AuSn(0001) [P63/mmc]/PtCoO2(0001) [R-3m]
functional: r2SCAN+rVV10
work of separation W_sep: 3.80 J m⁻²
shortest nearest-neighbour distance across the interface: 2.54 angstrom
contact potential Vc: -0.910 eV

Ni5Ge3(100) [C2] on a GaN(100) [F-43m] substrate
functional: r2SCAN+rVV10 with HSE06 band edges
remark: this method failed a lab check: a barrier's change between two metals on one substrate
ΦBn: 1.00 eV
ΦBp: 2.00 eV

SnS2/MgPSe3 van der Waals heterostructure
functional: r2SCAN+rVV10 with HSE06 band edges
conduction band discontinuity ΔEc (positive if higher in the top layer): -1.36 eV

Ti6O(0001) [P-31c]/MoSe2(0001) [P63/mmc]
functional: r2SCAN+rVV10
remark: this method failed a lab check: work of separation
work of separation W_sep: 1.71 J m⁻²

Au contact to Ge(110)
functional: r²SCAN
interfacial energy: 0.590 J m⁻²

Pt(111) [Fm-3m] on a CaZn2P2(0001) [P-3m1] substrate, fit 2
functional: r2SCAN+rVV10 with HSE06 band edges
remark: this method failed a lab check: a barrier's change between two metals on one substrate
ΦBn: 0.836 eV
ΦBp: 0.660 eV

NiAl(110)/1L-WSSe (S side down) contact
functional: r2SCAN+rVV10 with HSE06 band edges
remark: this method failed a lab check: a barrier's change between two contacts, against spectra
ΦBn: 0.562 eV
ΦBp: 1.37 eV

PbO/SnS2 van der Waals heterostructure
functional: HSE06 with r2SCAN's spin-orbit shift
remark: unreliable, as it has next to no gap
calculated energy gap of the bottom layer: 2.46 eV
calculated energy gap of the top layer: 3.56 eV